Calculated properties

At the DFT (LDA) level, SnSi$_3$Ge$_4$ (P$\bar{4}$3m, No. 215) shows an energy of mixing from SiGe and SnGe in the F-43m structure of 32.65 meV/atom.